Calculated properties

trigonal NiGeF6 [No. 163] by r2SCAN+U and HSE06 => static dielectric constant ε_0 5.2